Calculated properties

r2SCAN meta-GGA run on rhombohedral KS₂Sb (R-3m) finished: formation enthalpy = -0.8 eV/atom
PET-OMAD-S (machine-learned potential) run on Ca2La (Fd-3m) finished: formation enthalpy = 0.3 eV/atom
DFT (PBE) run on cubic Mn₃Ni₂₀P₆ (Fm-3m) finished: formation enthalpy = -0.4 eV/atom
PET-OMAD-S (machine-learned potential) run on orthorhombic CdPb₃Te₄ (Imma) finished: formation enthalpy = -0.3 eV/atom
r2SCAN meta-GGA run on tetragonal Al₂CoCu (P4/mmm) (remark: doubtful: it includes the strain energy of another functional's geometry) finished: formation enthalpy = -0.4 eV/atom
SevenNet-0+D3(BJ) (machine-learned potential) run on rhombohedral AlGaLa₂O₆ (R-3) finished: formation enthalpy = -3.1 eV/atom
r2SCAN meta-GGA run on monoclinic Ge₃Pd₂Pt₂Si (Pm) (remark: doubtful: it includes the strain energy of another functional's geometry) finished: formation enthalpy = -0.5 eV/atom
DFT-LDA run on Mo3ReS8 (Imm2) finished: formation enthalpy = -1.1 eV/atom
LAK run on AlBN2 (C2/m) (remark: doubtful: it includes the strain energy of another functional's geometry) finished: formation enthalpy = -1.0 eV/atom
r2SCAN meta-GGA run on elpasolite Cs2LiLaBr6 (Fm-3m) finished: formation enthalpy = -2.2 eV/atom
DFT-LDA run on LiNiSi2 (Cmcm) finished: formation enthalpy = -0.3 eV/atom
DFT (PBEsol) run on trigonal C₂SiSn (P3m1) finished: formation enthalpy = 0.4 eV/atom